Simulation summary

Formula; Space group; Case; Functional; Remark; Result
hydroxylated monoclinic HfO2 (-111) facet with 2.3 terminal OH and 2.3 μ-OH groups per nm²; -; "S atom (bonded to O and Cl, and to O of the surface; accepting an H bond from O) of intact adsorbed SOCl2, surface coverage 0.76 nm⁻²"; r²SCAN ΔSCF on r²SCAN+rVV10 geometries; "its lab check passed, but had no case like this; partly dissociated, with a bond stretched by over 18%; at best metastable, as a reacted form is lower; less sure, as electrons probably drifted into a level that the hole pulls down"; binding energy Eb of the sulfur 2p3/2 level with respect to the vacuum level of the surface without adsorbates (calibrated to one measured line) 171.96 eV
surface reaction Si2H6* → SiH3SiH2* + H* over Ru(10-15) at a Me-amd coverage of 2.4 per nm²; -; 1.69 nm² cell, Me-amd: N,N'-dimethylacetamidinate; rev-vdW-DF2; "this method missed its lab check on clean surfaces' barriers; an adsorbate has partly split; an adsorbed state may be short-lived; it may split as it lands"; barrier height from the adsorbed reactant to the transition state 0.05 eV
3C-SiC; F-43m; Ag on Si's site, 3C polytype, charge 0, spin 3/2, about Td symmetry, nucleus: C with 4 Si at 1.88 to 1.89 Å, 4.78 Å from the atom with the most spin, mean of 12 alike; HSE06 hybrid DFT; -; "isotropic ¹³C hyperfine coupling constant 4.91 MHz; anisotropic ¹³C HFC A_aniso (A∥ = A_iso + 2A_aniso) 1.40 MHz; integrated spin magnetization in the atom's Voronoi volume 0.037 electrons; net s-electron spin within the atom's projector augmented-wave sphere 0.003 electrons; Np↑ − Np↓ in the atom's PAW sphere 0.021 electrons"
Si(111)-(2×2) in the adatom/rest-atom reconstruction, adsorbate-free; -; etch step CCl4(g) → CCl3 (on 1 Si) + Cl (on 1 Si) (CCl4 breaking its C-Cl bond), surface unit cell of 1.54 nm²; transition-state theory on r²SCAN+rVV10; not checked against measurements; "log10 of the rate in s⁻¹ at which a free site reacts over the barrier with the gas at 1 Torr, 600 °C 4.2; log10 of the first-order rate constant in s⁻¹ for reaction of the adsorbed reactant at 25 °C 9.2; log10 of the first-order rate constant in s⁻¹ for reaction of the adsorbed reactant at 250 °C 10.6; log10 of the first-order rate constant in s⁻¹ for reaction of the adsorbed reactant at 600 °C 11.4"
alpha-Ga2O3; R-3c; W on Ga's site, charge +3, no free-carrier scattering, 1e20 defects/cm³, averaged over directions; PBEsol (partly with r²SCAN force constants) + T-matrix and Boltzmann transport; the same calculation in r2SCAN missed its lab check on dopants that give free carriers; lattice thermal conductivity at 300 K with defect scattering from the mass difference only 13.2 W m-1 K-1
cubic Y2O3; Ia-3; Sn incorporated on the Y sublattice, Y site with 6 O ligands, mean bond length 2.28 Å, net spin moment 0 μB when the charge is -1 and 1 μB when it is -2; HISS + one-dimensional multiphonon theory with HSE06 coupling; "one charge is never the lowest (negative U); such values missed their lab check badly, and real capture can be far faster"; electron capture cross-section σn at 300 K via direct multiphonon emission, defect charge q = -1 before capture 5.5e-21 cm²
Si₂Ge-back-bonded Ge dangling bond near the interface of SiO2 with strain-free Si0.25Ge0.75(001); -; 0.9 Å into the Si0.25Ge0.75 from interface 1, total charge 0, reaction: Ge-H + H′2 → Ge-H′ + HH′; RPBE; "one path at one site in one model; the same calculation in HSE06 missed its lab check"; "IS energy vs. isolated neutral passivated site + H2(g) 0.19 eV; relative energy of the transition structure (zero: neutral passivated defect alone + gaseous H2) 3.14 eV"
TiN; Fm-3m; atomic copper adsorbed on the (100) surface, vicinal (501), unreconstructed, [010] step direction, terrace width 10.5 Å, Cu in the middle of the terrace (1 N + 2 Ti of the terrace), 8.4 Å of step per Cu; RPBE on rescaled PBEsol geometries; not checked against measurements; relative energy ΔE with respect to the most favorable terrace site 0.09 eV